Simulation summary

- α-cristobalite SiO2(101) surface with 4.9 single silanol groups per nm², band of the Si-O stretch of OH bonded to Si (mixed with the motion of the slab's own bonds; bend of OH bonded to Si; the higher in wavenumber of 2 such; 2 modes per cell) at the reacting site after the step O-H* + SiMe3(NEt2) → O-SiMe2(NEt2)* + CH4, lateral cell size 1.6 nm²: r2SCAN+rVV10 (remark: such values missed their lab check in r2SCAN+rVV10; the product may have lower forms) harmonic wavenumber of the band's lowest mode 962 cm-1, harmonic wavenumber of the band's highest mode 975 cm-1, harmonic wavenumber (as seen by a field normal to the surface) 963 cm-1, harmonic wavenumber (as seen by a field parallel to the surface) 971 cm-1